r2SCAN+rVV10 predicts that Ti3Te4 (space group C2/m) has an average QTAIM charge of Ti of 1.35 e and an average QTAIM charge of Te of -1.01 e.
DFT (r2SCAN) predicts that the Zr-Au-Zn compound Zr$_{3}$AuZn$_{3}$ (space group Imm2) has an average QTAIM charge of Zr of 1.22 e, an average QTAIM charge of Au of -1.43 e and an average QTAIM charge of Zn of -0.74 e.
r2SCAN+rVV10 gives C$_{20}$H$_{24}$Mo$_{2}$N$_{2}$O$_{8}$ (space group P$\bar{1}$) an average QTAIM charge of N of -1.34 e, an average QTAIM charge of H of 0.06 e, an average QTAIM charge of Mo of 1.48 e, an average QTAIM charge of C of 0.41 e and an average QTAIM charge of O of -1.25 e.
DFT (r2SCAN) predicts that the Ca-Rh-Ga compound Ca$_{2}$RhGa$_{3}$ (space group R$\bar{3}$m) has an average QTAIM charge of Ca of 1.31 e, an average QTAIM charge of Rh of -1.11 e and an average QTAIM charge of Ga of -0.50 e.
r2SCAN+U gives calcium iron oxide (Ca$_{2}$FeO$_{4}$) (space group I4$_{1}$/acd) an average QTAIM charge of Ca of 1.59 e, an average QTAIM charge of Fe of 1.96 e and an average QTAIM charge of O of -1.29 e.
r2SCAN+rVV10 gives cubic Rb$_{2}$SnBr$_{6}$ an average QTAIM charge of Rb of 0.87 e, an average QTAIM charge of Sn of 1.80 e and an average QTAIM charge of Br of -0.59 e.
DFT (r2SCAN) gives manganese tin sulfide (MnSnS$_{2}$) (space group R$\bar{3}$m) an average QTAIM charge of Mn of 1.34 e, an average QTAIM charge of Sn of 0.45 e and an average QTAIM charge of S of -0.89 e.
DFT (r2SCAN) gives the Y-Pt-Zn compound Y$_{4}$Pt$_{5}$Zn (space group C2/m) an average QTAIM charge of Y of 1.77 e, an average QTAIM charge of Pt of -1.48 e and an average QTAIM charge of Zn of 0.30 e.
DFT (r2SCAN) gives the Ti-Ru-Rh compound Ti$_{4}$RuRh$_{3}$ (space group P4/mmm) an average QTAIM charge of Ti of 1.45 e, an average QTAIM charge of Ru of -1.45 e and an average QTAIM charge of Rh of -1.45 e.
r2SCAN+rVV10 predicts that Na3Ba3Bi2As (space group P-62m) has an average QTAIM charge of Na of 0.77 e, an average QTAIM charge of Ba of 1.22 e, an average QTAIM charge of Bi of -1.94 e and an average QTAIM charge of As of -2.09 e.
r2SCAN+rVV10 gives KCdSbSe$_{3}$ (space group P2$_{1}$/m) an average QTAIM charge of K of 0.82 e, an average QTAIM charge of Cd of 0.72 e, an average QTAIM charge of Sb of 1.04 e and an average QTAIM charge of Se of -0.86 e.
DFT (r2SCAN) gives Zr$_{4}$Co$_{2}$AsP (space group Pm) an average QTAIM charge of Zr of 1.48 e, an average QTAIM charge of Co of -1.36 e, an average QTAIM charge of As of -1.53 e and an average QTAIM charge of P of -1.66 e.
DFT (r2SCAN) predicts that cascandite (CaScSi$_{3}$O$_{8}$(OH)) has an average QTAIM charge of Ca of 1.66 e, an average QTAIM charge of Sc of 2.17 e, an average QTAIM charge of H of 0.66 e, an average QTAIM charge of Si of 3.33 e and an average QTAIM charge of O of -1.61 e.
DFT (r2SCAN) gives Ce3Ru2In3 (space group C2/m) an average QTAIM charge of Ce of 1.16 e, an average QTAIM charge of Ru of -1.01 e and an average QTAIM charge of In of -0.49 e.
DFT (r2SCAN) predicts that BaTaTeO$_{6}$ (space group P$\bar{3}$1c) has an average QTAIM charge of Ba of 1.72 e, an average QTAIM charge of Ta of 2.93 e, an average QTAIM charge of Te of 2.89 e and an average QTAIM charge of O of -1.26 e.
DFT (r2SCAN) gives MgZnSi$_{2}$P$_{4}$ (space group I$\bar{4}$) an average QTAIM charge of Mg of 1.62 e, an average QTAIM charge of Zn of 0.68 e, an average QTAIM charge of Si of 2.12 e and an average QTAIM charge of P of -1.64 e.